[optB88-vdW//r2SCAN+rVV10] clean Ru(0001), reaction [C6H5S]* + Ru(tmm)(CO)3 → [C6H5S]Ru(tmm)(CO)2* + CO (Ru(tmm)(CO)3 = tricarbonyl(trimethylenemethane)ruthenium) at a full inhibitor layer of benzenethiol (bound by PhSH → C6H5S* + ½ H2; 1.9 per nm²), 1.57 nm² cell (remark: not checked against measurements; from a constrained structure, not a true saddle): ΔE‡ relative to the separated reactants = 0.47 eV, activation barrier from the adsorbed state = 1.16 eV
[rev-vdW-DF2//r2SCAN+rVV10] clean TiN(100) surface, reaction Co(CO)3(NO) → Co(CO)3* + NO* at a full inhibitor layer of butanethiol (bound by BuSH → C4H9S* + ½ H2; 5.6 per nm²), 1.78 nm² cell (remark: not checked against measurements; other bonds change too; the inhibitors move aside, over an unknown barrier; the reference layer relaxed to a lower form; the top is only an upper limit; the top may be a constrained point on the way into the layer): ΔE‡ relative to the separated reactants = 2.64 eV, increase in TS energy caused by the inhibitor, relative to the uninhibited surface, each at its best site = 3.38 eV
[r2SCAN+rVV10] a-HfO2 with an OH site density of 6.7 sites/nm², inhibitor layer of 1-octanethiol (bound by OctSH + OH* → C8H17S* + H2O), 1.19 nm² cell, 0.8 molecules per nm² (remark: one patch of a glass that a learned potential made): mean S–Hf bond distance between adsorbate and surface = 2.68 Å, mean Bader charge summed over the atoms of a molecule's largest adsorbed fragment = -0.62 e, change in the cell's dipole moment from the uninhibited surface (positive if its positive end points outward) = -0.12 e Å
[transition-state theory on rev-vdW-DF2//r2SCAN+rVV10] clean Cu(111), reaction CoCp(CO)2 → Co(C5H5)(CO)* + CO* (CoCp(CO)2 = dicarbonyl(cyclopentadienyl)cobalt) at a full inhibitor layer of acetic acid (bound by AcOH → C2H3O2* + ½ H2; 6.7 per nm²), less one molecule per cell,, 1.48 nm² cell, gas at 10 Pa (remark: not checked against measurements; the inhibitors move aside, over an unknown barrier; with estimated vibrations): log k (base 10, k in s⁻¹) for the surface reaction from the adsorbed state at 250 °C = -6.2
[transition-state theory on r2SCAN+rVV10] 0.50 ML O/W(110) in the (2×1) phase (3-fold hollow sites), reaction [C4H9S]* + HfCl4 → Cl* + [C4H9S]HfCl3 at a full inhibitor layer of butanethiol (bound by BuSH → C4H9S* + ½ H2; 5.3 per nm²), 1.70 nm² cell, gas at 10 Pa (remark: not checked against measurements; from a constrained structure, not a true saddle; the final products' energy is unknown; with estimated vibrations): log10 of the net rate per site in s⁻¹ at 150 °C, ignoring competing reactions = -48.9, log10 of the net rate per site in s⁻¹ at 250 °C, ignoring competing reactions = -39.6, log10 of the net rate per site in s⁻¹ at 350 °C, ignoring competing reactions = -33.3
[transition-state theory on rev-vdW-DF2//r2SCAN+rVV10] a-SiO2 with an OH site density of 4.1 sites/nm², tris(tert-butoxy)(hydroxy)silane adsorbed on a full inhibitor layer of (dimethylamino)trimethylsilane (bound by SiMe3(NMe2) + H* → SiC3H9* + C2H7N; 2.8 per nm²), less one molecule per cell,, 1.45 nm² cell, gas at 10 Pa (remark: not checked against measurements; one patch of a glass that a learned potential made; the slab has a lower form; with estimated vibrations): log10 of the equilibrium site occupancy (fraction of sites) by the intact molecule at 250 °C, neglecting reactions = -8.3